First-principles data

Q: What does PBEsol+DMFT give for a (101̄0)-oriented surface of FeGa₃Nb₂ (space group P6₃/mmc, #194) (8.7 Å thin film)?
A: The maximum long-time d-shell magnetic moment in the paramagnetic phase is 0.586 μ_B, the maximum equal-time d-shell moment is 1.892 μ_B and the quasiparticle mass renormalisation is 1.419.

Task: estimate the PBEsol+DMFT result for Pt₄V (space group I4/m, #87).
Answer: maximum long-time d-shell magnetic moment in the paramagnetic phase 0.353 μ_B, maximum equal-time d-shell moment 1.921 μ_B and quasiparticle mass renormalisation 1.106

Task: estimate the PBEsol+DMFT result for a (110)-oriented surface of Fe₅NiPdPt₃ (space group P4mm, #99) (3.8 Å thin film).
Answer: maximum long-time d-shell magnetic moment in the paramagnetic phase 2.897 μ_B and maximum equal-time d-shell moment 3.012 μ_B

Task: estimate the PBEsol+DMFT result for Cu substituting for Ge (site 2 of 2) in Ge3N4 (space group P31c) (1 in 12).
Answer: maximum long-time d-shell magnetic moment in the paramagnetic phase 0.047 μ_B and maximum equal-time d-shell moment 0.462 μ_B

Task: estimate the PBEsol+DMFT result for dinickel silicide (Ni₂Si) (space group I4/mmm, #139).
Answer: maximum long-time d-shell magnetic moment in the paramagnetic phase 0.064 μ_B, maximum equal-time d-shell moment 0.982 μ_B and quasiparticle mass renormalisation 1.236

Task: estimate the PBEsol+DMFT result for a neutral Mn vacancy in Cl₆Cs₂MnTl (space group Fm3̄m, #225) (40 atoms/cell).
Answer: maximum long-time d-shell magnetic moment in the paramagnetic phase 4.806 μ_B and maximum equal-time d-shell moment 4.827 μ_B

Task: estimate the PBEsol+DMFT result for Br substituting for S (6-fold site) in Nb3S4 (space group P63/m) (12.5% Br).
Answer: maximum long-time d-shell magnetic moment in the paramagnetic phase 0.070 μ_B and maximum equal-time d-shell moment 1.643 μ_B

Q: What does PBEsol+DMFT give for Si-site Sb in Al₃MnSc₃Si₂ (space group P31m, #157) (site fraction 1/6) (remark: not the ground state)?
A: The maximum long-time d-shell magnetic moment in the paramagnetic phase is 1.837 μ_B and the maximum equal-time d-shell moment is 2.528 μ_B.

Task: estimate the PBEsol+DMFT result for MgRuFeP2 (space group I-4m2).
Answer: maximum long-time d-shell magnetic moment in the paramagnetic phase 0.268 μ_B and maximum equal-time d-shell moment 1.674 μ_B

Task: estimate the PBEsol+DMFT result for TiMo2VS8 (space group P3m1).
Answer: maximum long-time d-shell magnetic moment in the paramagnetic phase 0.507 μ_B and maximum equal-time d-shell moment 1.819 μ_B

Task: estimate the PBEsol+DMFT result for a neutral Mn vacancy in AlAu₂Mn (space group P4/mmm, #123) (32 atoms/cell) (remark: not the ground state).
Answer: maximum long-time d-shell magnetic moment in the paramagnetic phase 3.792 μ_B and maximum equal-time d-shell moment 3.881 μ_B

Q: What does PBEsol+DMFT give for Ge-site Ga (site 1 of 8) in FeGe₈Y₄ (space group Pmm2, #25) (site fraction 1/16)?
A: The maximum long-time d-shell magnetic moment in the paramagnetic phase is 1.100 μ_B and the maximum equal-time d-shell moment is 1.976 μ_B.

Task: estimate the PBEsol+DMFT result for a (100)-oriented surface of AgCo₂Ni (space group I4/mmm, #139) (5.4 Å thin film).
Answer: maximum long-time d-shell magnetic moment in the paramagnetic phase 1.814 μ_B and maximum equal-time d-shell moment 1.929 μ_B

Q: What does PBEsol+DMFT give for the (101) surface of rutile MoO2 (space group P42/mnm) (5.2 Å film)?
A: The maximum long-time d-shell magnetic moment in the paramagnetic phase is 0.080 μ_B, the maximum equal-time d-shell moment is 1.597 μ_B and the quasiparticle mass renormalisation is 1.159.

Q: What does PBEsol+DMFT give for a (100)-oriented surface of CaFeSn₃ (space group I4mm, #107) (9.4 Å thin film) (remark: doubtful: the cells may differ in a second way, such as a distortion that only some of them made, so their differences needn't come from the stated change)?
A: The maximum long-time d-shell magnetic moment in the paramagnetic phase is 1.397 μ_B.

Task: estimate the PBEsol+DMFT result for a neutral Cr-on-Mn antisite (site 1 of 2) in CrGeMn₂S₆ (space group R3, #146) (30 atoms/cell).
Answer: maximum long-time d-shell magnetic moment in the paramagnetic phase 2.923 μ_B and maximum equal-time d-shell moment 3.202 μ_B